Formula & Symmetry & Case & Functional & Result \\
\hline
AgPt$_2$Sc$_4$ & R$\bar{3}$m, No. 166 & (10$\bar{1}$1) slab, 7.9 Å thin film & PBEsol & mean distance to the nearest neighbour 2.651 Å; distance between the film's outermost nuclei 6.995 Å; shortest distance between two atoms 2.573 Å \\
GaAl$_3$InBP$_6$ & Cm, No. 8 & - & GFN1-xTB (tight binding) & energy of mixing from InGa4BP6 and InAl4BP6 in the Cm structure -23.81 meV/atom \\
AlHf$_4$C$_2$Se & P$\bar{6}$m2, No. 187 & sulfur substituting for selenium ($\mathrm{S_{Se}}$), 1 out of 4 & PBEsol & density of states within about 0.4 eV of the Fermi level 0.248 states/eV per atom \\
Cu2AlGaBr8 & C2 & - & PET-OMat-S (machine-learned potential) & bulk modulus 6 GPa \\